Simulation summary

## tetragonal Ta$_8$Co$_2$SiGe (P422)
hybrid DFT (HSE06) results
computed bandgap: 0.00 eV

## trigonal Ba$_3$Bi$_2$ (P$\bar{3}$m1)
hybrid DFT (HSE06) results
computed bandgap: 0.67 eV

## hexagonal SnGe (P$\bar{6}$m2), uniaxially strained by +1.5% along [0001]
hybrid DFT (HSE06) results
computed bandgap: 0.00 eV

## Ag2InGaSeTe3 (P1)
DFT-PBEsol results
remark: doubtful: the gap is so narrow that the bands may be crossed or inverted
computed bandgap: 0.14 eV